crystal  space group  case  functional  remark  result
Ir1 Yb1  -  (110) slab, ca. 12 Å thick  GGA-PBEsol  doubtful  DOS within ~0.2 eV of EF 0.623 states/eV per atom
C5 Ta3 W2  #71  -  r2SCAN meta-GGA  -  DOS within ~0.2 eV of EF 0.357 states/eV per atom
Au2 Bi1 Sr2  -  (110) slab, slab thickness of about 14 Å, indexed in the ordered cell, Sr atoms nearest the surface replaced with La  HSE06 hybrid DFT  -  DOS within ~0.2 eV of EF 0.372 states/eV per atom
Cu3Au-type Pt3In (1 1 1) surface  -  d_slab = 11.5 Å  HSE06 hybrid DFT  -  DOS within ~0.2 eV of EF 0.529 states/eV per atom
Fe1 Hf1 Ni1 Si2 (1 0 0) surface  #119  d_slab = 5.5 Å  HISS  -  DOS within ~0.2 eV of EF 0.362 states/eV per atom; spin polarization near the Fermi level 26.35 %; maximum spin magnetic moment on a single atom 2.633 Bohr magnetons
In1 Ru1 Sc1  -  (10-10) slab, slab thickness of about 11 Å, indexed in the ordered cell, In atoms nearest the surface replaced with Cd  v2-sregTM  -  DOS within ~0.2 eV of EF 0.730 states/eV per atom
Au3 In1 Sb2 (1 0 0) surface  #139  d_slab = 7.9 Å  BEEF-vdW  doubtful  DOS within ~0.2 eV of EF 0.594 states/eV per atom
Ge2 Hf1 Ni3 (10-10) surface  #194  d_slab = 7.0 Å  GAM  -  DOS within ~0.2 eV of EF 0.646 states/eV per atom